Computed values

TlMgI3 in Pm-3m / DFT-r2SCAN / formation energy -0.93 eV/atom
Pb2SnF6 in Cm / DFT-r2SCAN / mean atomic volume 17.2 A^3/atom
RbAg5S3 in P4/nbm / r²SCAN+rVV10 / net magnetization 0.00 μB/atom
TlScZrS6 in C2/m / DFT-r2SCAN / mean atomic volume 22.4 A^3/atom
KHgSb in P6_3/mmc / r²SCAN+rVV10 / formation energy -0.45 eV/atom
thortveitite-type Cd2As2O7 in C2/m / DFT-r2SCAN / theoretical density 5.33 g cm⁻³ / decomposition energy (negative if stable) 5 meV per atom
Zr3Cu4Ge2 in P-62m / DFT-PBE / compression modulus 134 GPa
ThHfBr8 in C2 / r²SCAN+rVV10 / calculated direct band gap 2.50 eV